Calculated properties

Task: estimate the r²SCAN+rVV10 result for NaCl-type CaO with 4 Ba substituted for Ca per 16 formula units (one quasi-random cell, stress-free, space group P1, pseudocubic axes a ≤ b ≤ c) (remark: this method missed its lab check).
Answer: a-axis soft-mode frequency 139 cm-1, soft-mode wavenumber along b 107 cm-1, soft-mode frequency (E ∥ c) 146 cm-1, fraction of the a-axis ionic permittivity due to the soft mode 0.14, proportion of the ionic dielectric response along b arising from the soft phonon 0.11 and soft-mode dielectric strength normalised to the sum over all polar phonons (E ∥ c) 0.21